First-principles data

Pb3CdSeTe3 (Pmmm), -3.6% uniaxial strain along [010]
functional: r²SCAN
remark: doubtful
total energy per atom referenced to zero strain: 16.54 meV/atom

rock-salt silver bromide, +1% isotropic strain within the (111) plane
functional: PET-MAD-S 1.6+D3(BJ) (machine-learned potential)
total energy per atom referenced to zero strain: 0.445 meV/atom
average in-plane stress (tensile positive): 0.247 GPa

ordered Mg0.25Zn0.75O (P3m1), under uniaxial strain of +1.5% in the [0001] direction
functional: LDA
total energy per atom referenced to zero strain: 1.173 meV/atom
uniaxial normal stress (compression negative): 2.188 GPa

silver carbonate (P2_1/m), [100], [010] shear strain component = +2.4%
functional: PBE
total energy per atom referenced to zero strain: 0.147 meV/atom
shear component of the stress tensor: 0.143 GPa

Ni2AsBr (P-4m2), +3.6% strain along the [100] axis, no transverse cell relaxation
functional: AM05+U
total energy per atom referenced to zero strain: 7.060 meV/atom
uniaxial normal stress (compression negative): 3.600 GPa

ZnMgSiO4 (Imma), under uniaxial strain of -1.2% in the [010] direction
functional: PBEsol
total energy per atom referenced to zero strain: 1.157 meV/atom
uniaxial normal stress (compression negative): -3.048 GPa

ordered KCl0.5Br0.5 (R-3m), under uniaxial strain of +3% in the [11-20] direction
functional: SevenNet-l3i5+D3(BJ) (machine-learned potential)
total energy per atom referenced to zero strain: 1.619 meV/atom
uniaxial normal stress (compression negative): 0.529 GPa

Ga3Al3As2Sb4 (Cm), -2.4% biaxial strain in the (100) plane
functional: PBEsol
total energy per atom referenced to zero strain: 12.50 meV/atom
average in-plane stress (tensile positive): -3.100 GPa

GeSiC2 (R3m), +0.5% biaxial strain in the (11-20) plane
functional: GFN1-xTB (tight binding)
total energy per atom referenced to zero strain: 0.757 meV/atom
average in-plane stress (tensile positive): 2.052 GPa

Ga2PAs (Pm), +1.2% biaxial strain in the (010) plane
functional: GFN1-xTB (tight binding)
total energy per atom referenced to zero strain: 2.535 meV/atom
average in-plane stress (tensile positive): 1.469 GPa

scandium(III) sulfide (C2/m), under uniaxial strain of -1% in the [010] direction
functional: PBE
total energy per atom referenced to zero strain: 0.752 meV/atom
uniaxial normal stress (compression negative): -1.035 GPa

Co2RhRu (C2/m), +2% biaxial strain in (100), no Poisson relaxation
functional: PET-OMat-S (machine-learned potential)
total energy per atom referenced to zero strain: 14.12 meV/atom
average in-plane stress (tensile positive): 8.662 GPa

GeSnI4, sheet, +1.5% biaxial strain in its plane
functional: PET-OMAD-S+D3(BJ) (machine-learned potential)
total energy per atom referenced to zero strain: 1.822 meV/atom
mean in-plane stress (σ_xx + σ_yy)/2 (negative in compression): 0.362 N/m

cubic La2O3 (Ia-3), +0.8% biaxial strain in the (111) plane
functional: r2SCAN+D3(BJ)
total energy per atom referenced to zero strain: 1.382 meV/atom
average in-plane stress (tensile positive): 1.505 GPa

ordered Cd0.75Hg0.25Te (Cm), -1.5% isotropic strain within the (010) plane
functional: PBEsol
total energy per atom referenced to zero strain: 3.083 meV/atom
average in-plane stress (tensile positive): -0.870 GPa

ordered ZnS0.75Se0.25 (P3m1), under uniaxial strain of +2% in the [0001] direction
functional: Stillinger-Weber (force field)
total energy per atom referenced to zero strain: 2.127 meV/atom
uniaxial normal stress (compression negative): 1.636 GPa

ordered Hf0.5Zr0.5Se2 (P-3m1), -1% isotropic strain within the (0001) plane
functional: PET-OMAD-S+D3(BJ) (machine-learned potential)
total energy per atom referenced to zero strain: 1.704 meV/atom
average in-plane stress (tensile positive): -1.222 GPa

2H-silicon carbide, +0.75% isotropic strain within the (0001) plane
functional: LAK
total energy per atom referenced to zero strain: 2.187 meV/atom
average in-plane stress (tensile positive): 4.558 GPa

ordered CoGe0.5Si0.5 (P2_1), under uniaxial strain of -1.5% in the [100] direction
functional: PBEsol
total energy per atom referenced to zero strain: 2.134 meV/atom
uniaxial normal stress (compression negative): -4.117 GPa

Zn3S2Se (Cm), -2.4% strain along the [100] axis, no transverse cell relaxation
functional: PET-MAD-S 1.6 (machine-learned potential)
total energy per atom referenced to zero strain: 4.617 meV/atom
uniaxial normal stress (compression negative): -2.999 GPa

WSSe, atomically thin sheet, -2.4% equibiaxial in-plane strain
functional: GFN1-xTB (tight binding)
total energy per atom referenced to zero strain: 15.04 meV/atom
mean in-plane stress (σ_xx + σ_yy)/2 (negative in compression): -3.462 N/m

ordered Hf0.25Ti0.75O2 (C2/m), +1% isotropic strain within the (100) plane
functional: GFN1-xTB (tight binding)
total energy per atom referenced to zero strain: 1.450 meV/atom
average in-plane stress (tensile positive): 2.396 GPa

ordered RuGe0.75Si0.25 (R3), +1% isotropic strain within the (0001) plane
functional: PET-OMat-S+D3(BJ) (machine-learned potential)
total energy per atom referenced to zero strain: 3.159 meV/atom
average in-plane stress (tensile positive): 3.622 GPa

ZnI2O6 (P2_1), -0.75% isotropic strain within the (001) plane
functional: r²SCAN
total energy per atom referenced to zero strain: 0.507 meV/atom
average in-plane stress (tensile positive): -0.488 GPa